Simulation summary

Q: What does DFT (PBEsol) give for CdZn6S7 (space group R3m)?
A: The C33 is 139.4 GPa, the C44 is 26.35 GPa, the Poisson's ratio (Hill) is 0.320, the longitudinal wave speed cL in a polycrystal is 5.183 km/s, the polycrystalline transverse sound velocity is 2.669 km/s and the Debye temperature (elastic) is 328.2 K.

Q: What does r²SCAN+rVV10 give for AgSnGaF6 (space group P3)?
A: The C33 is 44.28 GPa, the C44 is 12.15 GPa, the Poisson's ratio (Hill) is 0.326, the longitudinal wave speed cL in a polycrystal is 3.256 km/s, the polycrystalline transverse sound velocity is 1.653 km/s and the Debye temperature (elastic) is 234.1 K.

Task: estimate the DFT (PBEsol) result for La2 N1 Ni1 Pt1 (space group P4/mmm).
Answer: C33 247.5 GPa, C44 22.65 GPa, Poisson's ratio (Hill) 0.355, longitudinal wave speed cL in a polycrystal 4.185 km/s, polycrystalline transverse sound velocity 1.982 km/s and Debye temperature (elastic) 248.7 K

Q: What does DFT (PBEsol) give for Pd1 Ti5 (space group P4/mmm)?
A: The C33 is 150.6 GPa, the C44 is 73.30 GPa, the Poisson's ratio (Hill) is 0.349, the longitudinal wave speed cL in a polycrystal is 5.649 km/s, the polycrystalline transverse sound velocity is 2.721 km/s and the Debye temperature (elastic) is 360.3 K.

Q: What does rev-vdW-DF2 give for Br1 Ga1 Hg1 (space group P3m1)?
A: The C33 is 16.59 GPa, the C44 is 11.39 GPa, the Poisson's ratio (Hill) is 0.327, the longitudinal wave speed cL in a polycrystal is 1.943 km/s, the polycrystalline transverse sound velocity is 0.985 km/s and the Debye temperature (elastic) is 105.9 K.

Task: estimate the DFT (PBEsol) result for Cd2 Mg1 S1 Se2 (space group P3m1).
Answer: C33 118.5 GPa, C44 38.00 GPa, Poisson's ratio (Hill) 0.283, longitudinal wave speed cL in a polycrystal 4.558 km/s, polycrystalline transverse sound velocity 2.505 km/s and Debye temperature (elastic) 302.7 K

Task: estimate the DFT (PBEsol) result for Al1 Ca2 Rh3 (space group R-3m).
Answer: C33 193.6 GPa, C44 36.10 GPa, Drude plasma energy ħω_p averaged over directions 3.757 eV, free-carrier plasma energy in the ab plane 3.591 eV, c-axis Drude plasma frequency 4.069 eV and ρ0λ averaged over transport directions 16.70 10⁻¹⁶ Ω m²

Q: What does DFT (PBEsol) give for Sb1 Sr1 Zr1 (space group I4/mmm)?
A: The C33 is 67.05 GPa, the C44 is 32.26 GPa, the Poisson's ratio (Hill) is 0.247, the longitudinal wave speed cL in a polycrystal is 3.826 km/s, the polycrystalline transverse sound velocity is 2.219 km/s and the Debye temperature (elastic) is 240.3 K.

Q: What does DFT (PBEsol) give for Ti2W2CN (space group I-4m2)?
A: The C33 is 269.1 GPa, the C44 is 98.69 GPa, the Drude plasma energy ħω_p averaged over directions is 2.777 eV, the free-carrier plasma energy in the ab plane is 3.049 eV, the c-axis Drude plasma frequency is 2.131 eV and the ρ0λ averaged over transport directions is 14.90 10⁻¹⁶ Ω m².

Task: estimate the DFT (PBEsol) result for B1 In3 P4 (space group P-4m2).
Answer: C33 134.0 GPa, C44 45.21 GPa, Poisson's ratio (Hill) 0.300, Vickers hardness HV from an empirical formula 5.542 GPa, longitudinal wave speed cL in a polycrystal 5.256 km/s and polycrystalline transverse sound velocity 2.808 km/s

Task: estimate the hybrid DFT (HSE06) result for InAlSe2 (space group I4/mcm).
Answer: C33 89.49 GPa, C44 23.89 GPa, highest Gamma-point phonon wavenumber of the calculated cell 441.1 cm⁻¹, Poisson's ratio (Hill) 0.203, longitudinal wave speed cL in a polycrystal 3.581 km/s and polycrystalline transverse sound velocity 2.186 km/s

Q: What does DFT (PBEsol) give for Ir1 Ti3 Zr2 (space group R-3m)?
A: The C33 is 257.4 GPa, the C44 is 53.66 GPa, the Drude plasma energy ħω_p averaged over directions is 3.065 eV, the free-carrier plasma energy in the ab plane is 2.875 eV, the c-axis Drude plasma frequency is 3.413 eV and the ρ0λ averaged over transport directions is 15.13 10⁻¹⁶ Ω m².

Q: What does DFT (PBEsol) give for Ti2WB2 (space group P4/mbm)?
A: The C33 is 416.8 GPa, the C44 is 187.0 GPa, the Poisson's ratio (Hill) is 0.209, the longitudinal wave speed cL in a polycrystal is 7.357 km/s, the polycrystalline transverse sound velocity is 4.464 km/s and the Debye temperature (elastic) is 655.2 K.

Task: estimate the DFT (PBEsol) result for N1 Ti1 Zr2 (space group P6_3/mmc).
Answer: C33 253.0 GPa, C44 56.80 GPa, Poisson's ratio (Hill) 0.287, longitudinal wave speed cL in a polycrystal 6.142 km/s, polycrystalline transverse sound velocity 3.358 km/s and Debye temperature (elastic) 439.3 K

Q: What does DFT (PBEsol) give for Ti4IrZn (space group P4/mmm)?
A: The C33 is 172.7 GPa, the C44 is 117.2 GPa, the Poisson's ratio (Hill) is 0.287, the longitudinal wave speed cL in a polycrystal is 5.589 km/s, the polycrystalline transverse sound velocity is 3.055 km/s and the Debye temperature (elastic) is 408.3 K.

Q: What does HSEsol give for Fe2 Ti3 Zn1 (space group P4/mmm)?
A: The C33 is 280.0 GPa, the C44 is 124.8 GPa, the Poisson's ratio (Hill) is 0.241, the longitudinal wave speed cL in a polycrystal is 7.149 km/s, the polycrystalline transverse sound velocity is 4.176 km/s and the Debye temperature (elastic) is 585.1 K.

Task: estimate the DFT (PBEsol) result for sodium cadmium orthophosphate (space group I-4).
Answer: C33 58.97 GPa, C44 17.51 GPa, Poisson's ratio (Hill) 0.363, longitudinal wave speed cL in a polycrystal 4.548 km/s, polycrystalline transverse sound velocity 2.110 km/s and Debye temperature (elastic) 284.1 K

Q: What does rVV10 give for As2 Pb1 Te4 (space group R-3m)?
A: The C33 is 50.65 GPa, the C44 is 34.62 GPa and the Poisson's ratio (Hill) is 0.245.

Q: What does DFT (PBEsol) give for Bi1 K1 S1 Te1 (space group R3m)?
A: The C33 is 49.58 GPa, the C44 is 20.27 GPa, the Poisson's ratio (Hill) is 0.263, the longitudinal wave speed cL in a polycrystal is 3.264 km/s, the polycrystalline transverse sound velocity is 1.852 km/s and the Debye temperature (elastic) is 195.2 K.

Q: What does rVV10 give for Hf3 Se5 Te1 (space group P3m1)?
A: The C33 is 43.18 GPa, the C44 is 11.16 GPa and the Poisson's ratio (Hill) is 0.237.

Task: estimate the DFT (PBEsol) result for ScGeS (space group P4/nmm).
Answer: C33 172.2 GPa, C44 37.39 GPa, Poisson's ratio (Hill) 0.238, longitudinal wave speed cL in a polycrystal 6.089 km/s, polycrystalline transverse sound velocity 3.570 km/s and Debye temperature (elastic) 453.3 K

Task: estimate the DFT (PBEsol) result for Al1 In3 O6 (space group P-6m2).
Answer: C33 256.5 GPa, C44 72.75 GPa, Poisson's ratio (Hill) 0.341, longitudinal wave speed cL in a polycrystal 6.357 km/s, polycrystalline transverse sound velocity 3.125 km/s and Debye temperature (elastic) 454.3 K

Q: What does hybrid DFT (HSE06) give for NaGaS2 (space group I4/mcm)?
A: The C33 is 107.3 GPa, the C44 is 5.94 GPa, the highest Gamma-point phonon wavenumber of the calculated cell is 393.0 cm⁻¹ and the Poisson's ratio (Hill) is 0.308.

Task: estimate the DFT (PBEsol) result for Ta1 V5 (space group P-3m1).
Answer: C33 247.1 GPa, C44 60.57 GPa, Drude plasma energy ħω_p averaged over directions 6.258 eV, free-carrier plasma energy in the ab plane 6.038 eV, ρ0λ averaged over transport directions 4.842 10⁻¹⁶ Ω m² and product of resistivity and electron mean free path in the ab plane 5.049 10⁻¹⁶ Ω m²